Calculated properties

At the rev-vdW-DF2//r²SCAN+rVV10 level, the reaction Si2Cl6(g) + H* → SiCl3* + SiHCl3(g) (exchange with a surface group; the two bonds swap partners) at a surface Ge atom on H-terminated Ge(111) (cell cross-section 1.25 nm² parallel to the surface) (remark: not checked against measurements) shows an activation barrier (from the adsorbed state) of 1.90 eV, a transition-state energy (relative to the separated reactants) of 1.58 eV, a reverse barrier (from the adsorbed products) of 2.46 eV and an overall barrier (largest rise from any state to a later one, desorption included) of 1.90 eV.
At the HSE06-D3(BJ)//r²SCAN+rVV10 level, the ligand transfer F* + B(CH3)3 → CH3* + BF(CH3)2, which hands CH3 to a top Zr atom (originally bonded to 6 F) on ZrF4 (β polymorph), (-111) surface (simulation cell with a 1.80 nm² cross-section parallel to the surface) (remark: r2SCAN+rVV10 missed its lab check on barriers; a lower path may exist) shows an activation barrier (from the adsorbed state) of 1.03 eV, a transition-state energy (relative to the separated reactants) of 0.68 eV, a reverse barrier (from the adsorbed products) of 0.23 eV and an overall barrier (largest rise from any state to a later one, desorption included) of 1.19 eV.
According to RPBE//r²SCAN+rVV10, the reaction Et* → CH2=CH2* + H* (ligand's decomposition on a metal; following C2H6 → Et* + H) on Pt(111) clean surface (cell cross-section 1.07 nm² parallel to the surface) (remark: its electronic state is in doubt) has an activation barrier of 0.87 eV and a reverse barrier of 0.89 eV.
According to r²SCAN+rVV10, the reaction NH3(g) → NH2* + H* (dissociative adsorption; NH2 goes to the Ga atom and H to the N atom) at two bonded surface atoms (bare Ga and bare N) on clean GaN(10-10), strained by −1.5% in its plane (1.28 nm² cell) (remark: this method missed its lab check on barriers) has an activation barrier (from the adsorbed state) of 0.89 eV and a transition-state energy (relative to the separated reactants) of -0.82 eV.
According to HSE06-D3(BJ)//r²SCAN+rVV10, the ligand transfer F* + BF2Cl → Cl* + BF3, which hands Cl to a top Hf atom (originally bonded to 6 F) on HfF4(100) (1.52 nm² cell) (remark: r2SCAN+rVV10 missed its lab check on barriers) has an activation barrier (from the adsorbed state) of 0.03 eV, a transition-state energy (relative to the separated reactants) of -0.58 eV and a reverse barrier (from the adsorbed products) of 0.00 eV.
At the r²SCAN+rVV10 level, the etch step F(g) → F (on its neighbour Si), with the surface's Si-Si parted (the first reaction of F• near the C-Si back bond of (*Si)CF3; once the site has reacted with 2 F2; C in place of the reacting Si atom) on Si(100)-(2×1), with one F on each dimer atom (1.18 nm² cell) (remark: this method missed its lab check on barriers; another bond may react more easily; no saddle was found; semilocal DFT tends to lower or remove radicals' barriers) shows an activation barrier (from the start of the path) of 0.00 eV.
At the rev-vdW-DF2//r²SCAN+rVV10 level, the reaction SiH4(g) → SiH3* + H* (dissociative adsorption; SiH3 goes to the In atom and H to the N atom) at two top atoms that face each other across a trough (bare In and bare N) on clean InN(10-10) (1.61 nm² cell) (remark: r2SCAN+rVV10 missed its lab check on barriers; a lower path may exist) shows an activation barrier (from the adsorbed state) of 0.46 eV, a transition-state energy (relative to the separated reactants) of 0.08 eV and an overall barrier (largest rise from any state to a later one) of 0.46 eV.
At the HSE06-D3(BJ)//r²SCAN+rVV10 level, the reaction BH3(g) + Cl* → BH2* + HCl(g) (exchange with a surface group; the two bonds swap partners) at a surface Sn atom next to Ge on (2×1) phase of Cl-covered Ge(001) (cell cross-section 2.56 nm² parallel to the surface) (remark: not checked against measurements; the saddle covers only part of the step) shows an activation barrier (from the adsorbed state) of 0.77 eV, a transition-state energy (relative to the separated reactants) of 0.18 eV and an overall barrier (largest rise from any state to a later one, desorption included) of 0.82 eV.
At the r²SCAN+rVV10 level, the reaction O-BH2* + NH3 → O-BH(NH2)* + H2 (co-reactant's ligand exchange; following O-H* + BH3 → O-BH2* + H2; the grafted B is bonded to one O of the surface) on α-cristobalite SiO2(101) with 4.9 single silanols per nm² (1.63 nm² cell) (remark: this method missed its lab check on barriers) shows an activation barrier (from the adsorbed state) of 1.05 eV, a transition-state energy (relative to the separated reactants) of -0.29 eV and a reverse barrier (from the adsorbed products) of 1.10 eV.
According to r²SCAN+rVV10, the reaction H* + H* → H2(g) (recombinative desorption) at two top atoms that face each other across a trough (Al-H and N-H) on otherwise clean AlN(10-10) surface (cell cross-section 1.23 nm² parallel to the surface) (remark: this method missed its lab check on barriers) has an activation barrier of 1.13 eV, a reverse barrier (from the adsorbed products) of 0.02 eV and an overall barrier (largest rise from any state to a later one, desorption included) of 1.38 eV.
According to r²SCAN+rVV10, the etch step CH2F2(g) → CH2F (on 1 As) + F (on 1 Ga) (CH2F2 breaking its C-F bond) on bare GaAs(110) (1.35 nm² cell) (remark: not checked against measurements) has an activation barrier (from the adsorbed state) of 0.84 eV, a transition-state energy (relative to the separated reactants) of 0.46 eV, a reverse barrier of 1.43 eV and an overall barrier (largest rise from any state to a later one) of 0.84 eV.
According to HSE06-D3(BJ)//r²SCAN+rVV10, the reaction H(g) + NH2* → NH* + H2(g) (abstraction by a radical) at a surface C atom on otherwise H-passivated diamond(001)-2×1 (H adsorbed on a neighbouring C atom, 1.01 nm² slab cell) (remark: r2SCAN+rVV10 missed its lab check on barriers) has an activation barrier (from the adsorbed state) of 0.31 eV, a transition-state energy (relative to the separated reactants) of 0.29 eV, a reverse barrier (from the adsorbed products) of 0.52 eV and an overall barrier (largest rise from any state to a later one, desorption included) of 0.31 eV.
At the RPBE//r²SCAN+rVV10 level, the etch step *WCl2 + *Cl → WCl3(g) (the W is an adatom, and takes Cl from the terrace) on W(110) with 0.9 Cl per nm² on its terrace (1.13 nm² cell) (remark: not checked against measurements; a higher saddle may lie on the way) shows an activation barrier of 1.21 eV and a reverse barrier (from the adsorbed products) of 0.58 eV.
According to rev-vdW-DF2//r²SCAN+rVV10, the etch step *In + *OH + HF(g) → *In-F + H2O(g) (HF turning OH into H2O; once the site has reacted with 1 HF) on bixbyite-structured In2O3 (111) surface without adsorbates (computational cell spanning 1.78 nm² in the surface plane) (remark: not checked against measurements; the barrier may be largely the molecule's release from another site) has an activation barrier (from the adsorbed state) of 1.11 eV, a transition-state energy (relative to the separated reactants) of 0.09 eV and a reverse barrier (from the adsorbed products) of 0.50 eV.
At the rev-vdW-DF2//r²SCAN+rVV10 level, the reaction OH* + aniline → NHPh* + H2O (surface group's replacement) on hydroxylated hexagonal La2O3(0001), with 10.0 OH per nm² (1.20 nm² cell) (remark: not checked against measurements; a higher saddle may lie on the way; a more strongly bound state lies off this path; the barrier may be largely the molecule's release from another site; the product isn't quite the equation's; the saddle covers only part of the step; the saddle may be that of another motion) shows an activation barrier (from the adsorbed state) of 0.91 eV and an overall barrier (largest rise from any state to a later one, desorption included) of 1.41 eV.
According to r²SCAN+rVV10, the reaction O-H* + GaI3 → O-GaI2* + HI (first ligand exchange) on hydroxylated β-Ga2O3(010) surface (5.8 terminal OH nm⁻², 5.8 bridging OH nm⁻²) (cell cross-section 1.37 nm² parallel to the surface) (remark: this method missed its lab check on barriers; a lower path may exist) has an activation barrier (from the adsorbed state) of 1.56 eV, a transition-state energy (relative to the separated reactants) of -0.21 eV, a reverse barrier (from the adsorbed products) of 0.89 eV and an overall barrier (largest rise from any state to a later one, desorption included) of 1.56 eV.
According to rev-vdW-DF2//r²SCAN+rVV10, the reaction N-TiF3* + NH3 → N-TiF2(NH2)* + HF (co-reactant's ligand exchange; following N-H* + TiF4 → N-TiF3* + HF; the grafted Ti is bonded to one N of the surface) on TiN(111) where the next N layer is entirely NH (cell cross-section 0.93 nm² parallel to the surface) (remark: r2SCAN+rVV10 missed its lab check on barriers) has an activation barrier (from the adsorbed state) of 1.18 eV, a transition-state energy (relative to the separated reactants) of 0.77 eV, a reverse barrier (from the adsorbed products) of 0.13 eV and an overall barrier (largest rise from any state to a later one, desorption included) of 1.68 eV.
At the rev-vdW-DF2//r²SCAN+rVV10 level, the etch step *PH2 + *PH → *P + PH3(g) (PH3 forming from PH2 and a neighbouring PH; once the site has reacted with 3 HCl) on clean InP(110) (simulation cell with a 1.47 nm² cross-section parallel to the surface) (remark: not checked against measurements; a higher saddle may lie on the way; the initial surface may have a lower form; the reference surface relaxed to a lower form; the saddle covers only a later part of the step) shows an activation barrier (from the start of the path) of 0.50 eV.
According to RPBE//r²SCAN+rVV10, the reaction PH2C(CH3)3(g) → PHC(CH3)3* + H* (dissociative adsorption) at the two atoms of one dimer (bare As and bare As) on clean AlAs(001)-c(4×4)β surface (the dimer sits at the centre of its block, 1.28 nm² lateral cell) (remark: r2SCAN+rVV10 missed its lab check on barriers) has an activation barrier (from the adsorbed state) of 1.90 eV, a transition-state energy (relative to the separated reactants) of 2.07 eV and an overall barrier (largest rise from any state to a later one) of 2.07 eV.
At the r²SCAN+rVV10 level, the etch step CH3F(g) → CH3 (on 2 Cu) + F (on 2 Cu) (CH3F breaking its C-F bond) on clean Cu(110) surface (simulation cell with a 1.08 nm² cross-section parallel to the surface) (remark: not checked against measurements; its electronic state is in doubt) shows an activation barrier (from the adsorbed state) of 1.13 eV, a transition-state energy (relative to the separated reactants) of 0.78 eV, a reverse barrier of 2.13 eV and an overall barrier (largest rise from any state to a later one) of 1.13 eV.
At the RPBE//r²SCAN+rVV10 level, the etch step (*N)2(*NH)SiF + H2O(g) → (*N)2SiF(OH)···*NH2 (H2O adding across the Si-N back bond (to *NH)) on Si3N4 (amorphous, surface NH2: 4.3 nm⁻², surface NH: 4.3 nm⁻²) (reactive Si (initial bond lengths to F, N, N, N of 1.61, 1.70, 1.78, 1.82 Å), 1.16 nm² supercell) (remark: r2SCAN+rVV10 missed its lab check on barriers; its edge-sharing tetrahedra may be unusually reactive; one patch of a glass that a learned potential made; one site of one small amorphous model; the surface is metastable, as it has a lower form) shows an activation barrier (from the adsorbed state) of 2.28 eV and a transition-state energy (relative to the separated reactants) of 2.06 eV.
At the HSE06-D3(BJ)//r²SCAN+rVV10 level, the reaction O-TiCl3* + H2O → O-TiCl2(OH)* + HCl (co-reactant's ligand exchange; following O-H* + TiCl4 → O-TiCl3* + HCl; the grafted Ti is bonded to two O of the surface) on hydroxylated monoclinic HfO2(-111), with 2.3 terminal OH and 2.3 bridging OH per nm² (1.31 nm² cell) (remark: r2SCAN+rVV10 missed its lab check on barriers; a higher saddle may lie on the way; the barrier may be largely the molecule's release from another site; the products lie above the transition state; the saddle covers only part of the step) shows an activation barrier (from the adsorbed state) of 1.33 eV and a transition-state energy (relative to the separated reactants) of -0.09 eV.
At the r²SCAN+rVV10 level, the reaction OH* → O* + H* (ligand's decomposition on a metal; following H2O → OH* + H) on bare Co(0001) (0.84 nm² cell) (remark: not checked against measurements) shows an activation barrier of 1.15 eV and a reverse barrier of 1.17 eV.
At the PBE0-D3(BJ) on r²SCAN+rVV10 geometries level, the reaction Ga-O + H2O → Ga-OH + H-O of one molecule with one Ga-O bond in InGaZnO4 in the amorphous state (for cleavage of one typical Ga–O bond of length 1.84 Å, Ga center bound to 4 O, departing O bound to 2 Ga and 1 Zn, angles at O of 115° and 122° to the bond) (remark: barely checked against measurements; a learned potential made the glass; other bonds change too; probably about 0.2 eV too low, to judge by coupled cluster on molecules; the search is unsure in glasses with a metal; includes the molecule's move from another atom, where it may react more easily; the attacked bond doesn't fully break; a higher saddle may lie on the way) shows an activation barrier (from the molecule's lowest state beside the bond) of 1.18 eV.